{"compound": "TiNbGe4", "space_group": "F222", "method": "DFT-HSE06", "E_form [eV/atom]": -0.42}
{"compound": "Ni₂Cd₃ intermetallic", "space_group": "P3̄m1", "system": "lattice fixed to that of Pd₂Cd₃", "method": "DFT (LDA)", "density of states N(E) averaged over approximately EF ± 0.2 eV [states/eV per atom]": 0.615}
{"compound": "Y₃Au₃Ag₃Al₂Ga", "space_group": "Imm2", "system": "uniaxially strained by +3.6% along [001]", "method": "PET-MAD-S 1.6 (machine-learned potential)", "remark": "without LO-TO splitting", "highest Γ-point phonon frequency [cm⁻¹]": 213}
{"compound": "MgCu2SiS2Se2", "space_group": "Fmm2", "method": "DFT-HSE06", "computed bandgap [eV]": 2.44}
{"compound": "MgSnP₂O₈", "space_group": "C2/m", "system": "(100)-plane biaxial strain: -1.5%, cell clamped out of plane", "method": "DFT-r2SCAN", "static dielectric constant": 7.4}
{"compound": "Li3Tl2Br5", "space_group": "C2/m", "system": "+1% biaxial strain in the (001) plane", "method": "DFT-PBEsol", "remark": "without LO-TO splitting", "highest Γ-point phonon frequency [cm⁻¹]": 338}
{"compound": "TaNb₆In intermetallic", "space_group": "Pm3̄", "method": "SevenNet-0 (machine-learned potential)", "E_form [eV/atom]": 0.01}
{"compound": "La₂AgZn₃ intermetallic", "space_group": "Cm", "method": "DFT-PBEsol", "lowest zone-centre optic mode frequency (negative when imaginary) [cm⁻¹]": 59.28, "electron-phonon interaction constant lambda": 0.869, "electron MFP at 300 K [nm]": 2.145}